{"formula": "TiTaWC₃", "sg": "P3m1", "case": "H interstitial", "xc": "DFT-r2SCAN", "E_bind (single H interstitial) [eV]": -1.39, "ΔV_rel(H_i) [Å³]": 3.1, "ΔM_tot of the cell on adding one H atom [μB]": 0.00}
{"formula": "Ba6La6RhPd24Zn8", "sg": "Pm-3m", "case": "interstitial H", "xc": "DFT-r2SCAN", "E_bind (single H interstitial) [eV]": 1.12, "ΔV_rel(H_i) [Å³]": -6.4, "ΔM_tot of the cell on adding one H atom [μB]": 0.00}
{"formula": "Tc₉Al₈Ge₁₀", "sg": "I4mm", "case": "H interstitial", "xc": "DFT-PBEsol", "E_bind (single H interstitial) [eV]": -0.81, "ΔV_rel(H_i) [Å³]": 3.4, "ΔM_tot of the cell on adding one H atom [μB]": 0.00}
{"formula": "KTe4", "sg": "P21/c", "case": "interstitial H", "xc": "r²SCAN+rVV10", "E_bind (single H interstitial) [eV]": -0.97, "ΔV_rel(H_i) [Å³]": 7.7}
{"formula": "MoGeSi", "sg": "Cmcm", "case": "H interstitial", "xc": "DFT-r2SCAN", "E_bind (single H interstitial) [eV]": -1.20, "ΔV_rel(H_i) [Å³]": 3.9, "ΔM_tot of the cell on adding one H atom [μB]": 0.00}
{"formula": "Cd₂ZnBeTe₄", "sg": "I-4", "case": "H interstitial", "xc": "DFT-PBEsol", "remark": "may include the filling of a band", "E_bind (single H interstitial) [eV]": -1.67}
{"formula": "Lu2Mg7", "sg": "R3m", "case": "interstitial H", "xc": "DFT-r2SCAN", "remark": "in a cell of 18 atoms", "E_bind (single H interstitial) [eV]": 0.86, "ΔV_rel(H_i) [Å³]": 1.2}
{"formula": "rock-salt ScP", "sg": "Fm-3m", "case": "H interstitial", "xc": "r²SCAN+rVV10", "E_bind (single H interstitial) [eV]": -0.73, "ΔV_rel(H_i) [Å³]": 1.2, "ΔM_tot of the cell on adding one H atom [μB]": 0.00}
{"formula": "CeRhAuSi", "sg": "Cmcm", "case": "H interstitial", "xc": "DFT-r2SCAN", "E_bind (single H interstitial) [eV]": 0.09, "ΔV_rel(H_i) [Å³]": 0.8, "ΔM_tot of the cell on adding one H atom [μB]": 0.02}
{"formula": "Ta₄C₃N", "sg": "I4/mmm", "case": "H interstitial", "xc": "DFT-r2SCAN", "E_bind (single H interstitial) [eV]": -2.28, "ΔV_rel(H_i) [Å³]": 3.8, "ΔM_tot of the cell on adding one H atom [μB]": 0.00}
{"formula": "MgGaAlO₄", "sg": "Imma", "case": "H interstitial", "xc": "DFT-r2SCAN", "E_bind (single H interstitial) [eV]": -3.06, "ΔV_rel(H_i) [Å³]": 2.9, "ΔM_tot of the cell on adding one H atom [μB]": 1}
{"formula": "Sc₃V₇C₈", "sg": "I4/m", "case": "H interstitial", "xc": "DFT-r2SCAN", "E_bind (single H interstitial) [eV]": 0.91, "ΔV_rel(H_i) [Å³]": 0.5}